DFT results

r²SCAN+rVV10 predicts that SrAgMnTe3 (space group P21/m) has a nearest neighbours (Mn–Te) of 2.79 Å, a nearest neighbours (Ag–Te) of 2.80 Å and a nearest neighbours (Sr–Te) of 3.32 Å.

DFT (r2SCAN) gives CrRh12Ir3 (space group P4/mmm) a nearest neighbours (Cr–Rh) of 2.68 Å, a nearest neighbours (Rh–Ir) of 2.68 Å and a nearest neighbours (Rh–Rh) of 2.68 Å.

DFT (r2SCAN) gives CaPd5Si3 (space group Pnma, orthorhombic) a nearest neighbours (Pd–Si) of 2.34 Å and a nearest neighbours (Ca–Si) of 3.04 Å.

DFT (r2SCAN) predicts that CuIrSr (space group Imma, orthorhombic) has a nearest neighbours (Ir–Ir) of 2.68 Å, a nearest neighbours (Ir–Cu) of 2.70 Å and a nearest neighbours (Sr–Ir) of 3.13 Å.

DFT (r2SCAN) predicts that CoRh2V3 (space group Cmmm, orthorhombic) has a nearest neighbours (V–Co) of 2.51 Å and a nearest neighbours (V–Rh) of 2.58 Å.

r²SCAN+rVV10 gives Fr2Pb2S3 (space group I2_13, cubic) a nearest neighbours (Pb–S) of 2.64 Å and a nearest neighbours (Fr–S) of 3.53 Å.

r²SCAN+rVV10 predicts that La6SbSe5 (space group C2/m, monoclinic) has a nearest neighbours (La–Se) of 3.01 Å and a nearest neighbours (La–Sb) of 3.15 Å.

r²SCAN+rVV10 gives ordered Sr0.5Ca2.5P2 (space group C2/m, monoclinic) a nearest neighbours (Ca–P) of 2.74 Å and a nearest neighbours (Sr–P) of 3.07 Å.

DFT (r2SCAN) predicts that H7RhSr4 (space group C2/m, monoclinic) has a nearest neighbours (Rh–H) of 1.70 Å and a nearest neighbours (Sr–H) of 2.48 Å.

r²SCAN+rVV10 predicts that Cl4PbRa (space group P4/mmm, tetragonal) has a nearest neighbours (Pb–Cl) of 3.06 Å and a nearest neighbours (Ra–Cl) of 3.20 Å.

r²SCAN+rVV10 predicts that Fr2I4Yb (space group I4/mmm, tetragonal) has a nearest neighbours (Yb–I) of 3.03 Å and a nearest neighbours (Fr–I) of 3.85 Å.

DFT (r2SCAN) gives Ba5TaN5 (space group Pbcm) a nearest neighbours (Ta–N) of 1.95 Å and a nearest neighbours (Ba–N) of 2.55 Å.

r²SCAN+rVV10 gives C8H9BrN2O4 (space group P-1, triclinic) a nearest neighbours (C–Br) of 1.87 Å.

DFT (r2SCAN) gives Mo4NbV5 (space group P4/mmm, tetragonal) a nearest neighbours (V–Mo) of 2.62 Å and a nearest neighbours (Nb–V) of 2.74 Å.

DFT (r2SCAN) predicts that NbCoAl2 (space group P4/mmm) has a nearest neighbours (Co–Al) of 2.45 Å and a nearest neighbours (Nb–Nb) of 2.87 Å.

r²SCAN+rVV10 predicts that Cs2N2S (space group C2/c, monoclinic) has a nearest neighbours (N–N) of 1.10 Å, a nearest neighbours (Cs–N) of 3.17 Å and a nearest neighbours (Cs–S) of 3.54 Å.